Calculated properties

compound & symmetry & system & method & remark & result \\
\hline
Sc-Au-Al-Zn compound Sc3Au2AlZn3 & Cm, no. 8 & - & HISS+SOC & - & calculated band-gap energy 0.00 eV \\
ordered Hg0.8Zn0.2Se0.4Te0.6 & Imm2, no. 44 & - & GGA-PBEsol & - & volume per atom 30.8 Å^3/atom \\
Ti-Ru-Pt compound Ti3Ru2Pt & P4/mmm, no. 123 & (101) slab, film thickness 5.9 Å & r²SCAN+rVV10+SOC & - & calculated band-gap energy 0.00 eV \\
Hf-Pt-Ag compound Hf3Pt2Ag3 & P-62m, no. 189 & - & HSE & - & calculated band-gap energy 0.00 eV \\
Cu2InAlTe4 & I-4 & (100) surface, 15.2 Å film & HSE & - & calculated band-gap energy 1.72 eV \\
SiO2 & P6322, no. 182 & point defect Te_Si, 1 of 12 replaced & SevenNet-0 (machine-learned potential) & - & substitutional energy 6.89 eV \\
4H-NbSe2 & - & point defect Te_Se (site 3 of 4), 1 of 24 replaced & vdW-DF2 & doubtful: it includes the strain energy of another functional's geometry & substitutional energy 0.83 eV \\
zinc-blende BeSe & F-43m & - & SevenNet-l3i5 (machine-learned potential) & - & speed of sound (longitudinal, polycrystalline) 5.693 km/s; transverse acoustic velocity v_T in polycrystalline form 3.179 km/s; θ_D from the mean sound velocity 406.6 K \\